According to r2SCAN, monoclinic Lu₂MoO₆ [C2/c] has a lattice thermal conductivity in its best direction at 300 K by the Boltzmann equation in r2SCAN of 3.18 W/(m K).
According to r2SCAN, Cu2ZnSiTe3S [Cm] has a lattice thermal conductivity in its best direction at 300 K by the Boltzmann equation in r2SCAN of 6.41 W/(m K).
According to r2SCAN, orthorhombic Cd₂SnGeN₄ [Pmn2₁] has a lattice thermal conductivity in its best direction at 300 K by the Boltzmann equation in r2SCAN of 26.88 W/(m K).
At the r2SCAN+rVV10 level, MgCd2Te3 [Cc] (temperature: 300) shows a lattice thermal conductivity in its best direction at 300 K by the Boltzmann equation in r2SCAN of 3.84 W/(m K), a mean lattice thermal conductivity with one isotope of each element at 300 K by the Boltzmann equation in r2SCAN of 3.55 W/(m K), a share of the heat-carrying phonons' scattering that is by four-phonon collisions at 300 K by the Boltzmann equation in r2SCAN of 23.6 %, a free path beyond which half of the heat is carried at 300 K by the Boltzmann equation in r2SCAN of 163.3 nm, a lattice thermal conductivity along a at 300 K by the Boltzmann equation in r2SCAN of 3.60 W/(m K) and a lattice thermal conductivity along b at 300 K by the Boltzmann equation in r2SCAN of 3.40 W/(m K).
According to r2SCAN+rVV10, tetragonal MgCdSn₂P₄ [I4̄] (temperature: 300) has a lattice thermal conductivity in its best direction at 300 K by the Boltzmann equation in r2SCAN of 14.53 W/(m K), a mean lattice thermal conductivity with one isotope of each element at 300 K by the Boltzmann equation in r2SCAN of 15.27 W/(m K), a share of the heat-carrying phonons' scattering that is by four-phonon collisions at 300 K by the Boltzmann equation in r2SCAN of 15.0 %, a free path beyond which half of the heat is carried at 300 K by the Boltzmann equation in r2SCAN of 311.6 nm, a lattice thermal conductivity along a at 300 K by the Boltzmann equation in r2SCAN of 14.50 W/(m K) and a lattice thermal conductivity along b at 300 K by the Boltzmann equation in r2SCAN of 14.50 W/(m K).
According to r2SCAN, tetragonal Be₂SnGeP₄ [I4̄] has a lattice thermal conductivity in its best direction at 300 K by the Boltzmann equation in r2SCAN of 41.29 W/(m K).
According to r2SCAN, MgGa2GeN4 [Pmn21] (temperature: 300, grain: 20) has a lattice thermal conductivity in its best direction at 300 K by the Boltzmann equation in r2SCAN of 97.11 W/(m K), a mean lattice thermal conductivity with one isotope of each element at 300 K by the Boltzmann equation in r2SCAN of 99.15 W/(m K), a share of the heat-carrying phonons' scattering that is by four-phonon collisions at 300 K by the Boltzmann equation in r2SCAN of 2.6 %, a free path beyond which half of the heat is carried at 300 K by the Boltzmann equation in r2SCAN of 466.3 nm, a lattice thermal conductivity along a at 300 K by the Boltzmann equation in r2SCAN of 92.13 W/(m K) and a lattice thermal conductivity along b at 300 K by the Boltzmann equation in r2SCAN of 87.38 W/(m K).
According to r2SCAN+rVV10, rhombohedral CdIn₄As₄Se [R3m] has a lattice thermal conductivity in its best direction at 300 K by the Boltzmann equation in r2SCAN of 10.49 W/(m K).
According to r2SCAN, monoclinic RuAsTe [P2₁/c] has a lattice thermal conductivity in its best direction at 300 K by the Boltzmann equation in r2SCAN of 23.79 W/(m K) and a rise in the lattice thermal conductivity in r2SCAN at 300 K with one isotope of each element of 9.4 %.
At the r2SCAN+rVV10 level, Zn4Se3S [R3m] shows a lattice thermal conductivity in its best direction at 300 K by the Boltzmann equation in r2SCAN of 16.67 W/(m K).
According to r2SCAN+rVV10, orthorhombic Y₃AuO [Pnma] (temperature: 300) (remark: without scattering by electrons; metallic, and in good metals electrons carry most of the heat; the lattice part leaves out scattering by electrons, so may be too high) has a lattice thermal conductivity in its best direction at 300 K by the Boltzmann equation in r2SCAN of 3.23 W/(m K), a mean lattice thermal conductivity with one isotope of each element at 300 K by the Boltzmann equation in r2SCAN of 2.91 W/(m K), a lattice thermal conductivity along a at 300 K by the Boltzmann equation in r2SCAN of 3.23 W/(m K), a lattice thermal conductivity along b at 300 K by the Boltzmann equation in r2SCAN of 2.56 W/(m K) and a lattice thermal conductivity along c at 300 K by the Boltzmann equation in r2SCAN of 2.95 W/(m K).
According to r2SCAN, spinel CdIn₂O₄ (temperature: 300) has a lattice thermal conductivity in its best direction at 300 K by the Boltzmann equation in r2SCAN of 16.56 W/(m K), a mean lattice thermal conductivity with one isotope of each element at 300 K by the Boltzmann equation in r2SCAN of 16.69 W/(m K), a share of the heat-carrying phonons' scattering that is by four-phonon collisions at 300 K by the Boltzmann equation in r2SCAN of 4.9 %, a free path beyond which half of the heat is carried at 300 K by the Boltzmann equation in r2SCAN of 168.9 nm, a lattice thermal conductivity along a at 300 K by the Boltzmann equation in r2SCAN of 16.56 W/(m K) and a lattice thermal conductivity along b at 300 K by the Boltzmann equation in r2SCAN of 16.56 W/(m K).
At the r2SCAN level, monoclinic Cu₂CdSnTe₂Se₂ [C2] (temperature: 300) (remark: without scattering by electrons) shows a lattice thermal conductivity in its best direction at 300 K by the Boltzmann equation in r2SCAN of 4.19 W/(m K), a mean lattice thermal conductivity with one isotope of each element at 300 K by the Boltzmann equation in r2SCAN of 4.10 W/(m K), a lattice thermal conductivity along a at 300 K by the Boltzmann equation in r2SCAN of 3.88 W/(m K), a lattice thermal conductivity along b at 300 K by the Boltzmann equation in r2SCAN of 4.19 W/(m K) and a lattice thermal conductivity along c at 300 K by the Boltzmann equation in r2SCAN of 4.19 W/(m K).
According to r2SCAN, orthorhombic AgCd₂BS₄ [Pmn2₁] (temperature: 300) has a lattice thermal conductivity in its best direction at 300 K by the Boltzmann equation in r2SCAN of 1.52 W/(m K), a mean lattice thermal conductivity with one isotope of each element at 300 K by the Boltzmann equation in r2SCAN of 1.46 W/(m K), a share of the heat-carrying phonons' scattering that is by four-phonon collisions at 300 K by the Boltzmann equation in r2SCAN of 18.6 %, a free path beyond which half of the heat is carried at 300 K by the Boltzmann equation in r2SCAN of 66.9 nm, a lattice thermal conductivity along a at 300 K by the Boltzmann equation in r2SCAN of 1.52 W/(m K) and a lattice thermal conductivity along b at 300 K by the Boltzmann equation in r2SCAN of 1.31 W/(m K).
At the r2SCAN level, orthorhombic Ba₄In₂Te₂Se₅ [Imm2] (temperature: 300) shows a lattice thermal conductivity in its best direction at 300 K by the Boltzmann equation in r2SCAN of 1.46 W/(m K), a mean lattice thermal conductivity with one isotope of each element at 300 K by the Boltzmann equation in r2SCAN of 0.94 W/(m K), a share of the heat-carrying phonons' scattering that is by four-phonon collisions at 300 K by the Boltzmann equation in r2SCAN of 10.6 %, a free path beyond which half of the heat is carried at 300 K by the Boltzmann equation in r2SCAN of 20.8 nm, a lattice thermal conductivity along a at 300 K by the Boltzmann equation in r2SCAN of 1.46 W/(m K) and a lattice thermal conductivity along b at 300 K by the Boltzmann equation in r2SCAN of 0.68 W/(m K).
According to r2SCAN+rVV10, tetragonal MgGeP₂ [I4̄2d] has a lattice thermal conductivity in its best direction at 300 K by the Boltzmann equation in r2SCAN of 24.88 W/(m K) and a share of the lattice thermal conductivity in r2SCAN with dispersion forces at 300 K that is left in grains of 50 nm of 31.8 %.